DFT results

## Cu2LaScSi2(0001) slab (space group P-3m1, no. 164), half a layer of La termination above Si
r²SCAN results
surface energy: 1.47 J/m²

## eulytine-type Bi4Ge3O12(110) slab, O termination above half a layer of Bi, O and Ge
r²SCAN results
surface energy: 0.78 J/m²

## F5FeMn(10-2) slab (space group C2/c, no. 15), F termination above MnFeF3
r2SCAN+U results
surface energy: 0.46 J/m²

## BiMg2O6V(010) slab (space group Cmcm, no. 63), half a layer of O termination above BiMg2
r²SCAN results
surface energy: 1.22 J/m²